DFT results

dimerized Si(100) slab (2×1 reconstruction, one terminal H per dimer atom), band of the twist of CH2 bonded to C and N (3 modes per cell) at the reacting site after the step Si-H* + Hf(NEtMe)4 → Si-Hf(NEtMe)3* + HNEtMe, slab model with a cell area of 1.2 nm²
functional: r²SCAN+rVV10
remark: the product may have lower forms
harmonic wavenumber (intensity-weighted mean): 1333 cm-1

alpha-cristobalite SiO₂ (101) surface carrying 4.9 × 10¹⁴ single silanols/cm², band of the skeletal bend at CH bonded to two C and Hf (mixed with the skeletal bend at Hf bonded to five C, two N and O; bend of CH bonded to two C and Hf; the higher in wavenumber of 2 such; 2 modes per cell) at the reacting site before the step O-Hf(C5H5)(NMe2)2* → O-HfH(C5H5)(NMe2)* + MeN=CH2 (earlier: HfCp(NMe2)3 binds at O-H and loses NMe2 as HNMe2), slab model with a cell area of 1.6 nm²
functional: rev-vdW-DF2
remark: such values missed their lab check in r2SCAN+rVV10
harmonic wavenumber (intensity-weighted mean): 836 cm-1

β-phase Si₃N₄ (0001) surface with areal densities of 6.0 NH₂/nm² and 6.0 NH/nm², band of the N-H stretch of hydrogen-bonded NH bonded to two Si (2 modes per cell) at the reacting site after the step N-H* + SiMe2(NMe2)2 → N-SiMe2(NMe2)* + HNMe2, slab model with a cell area of 1.5 nm²
functional: r²SCAN+rVV10
remark: such values missed their lab check in r2SCAN+rVV10; the product may have lower forms
harmonic wavenumber (intensity-weighted mean): 3326 cm-1
harmonic wavenumber with D in place of H: 2430 cm-1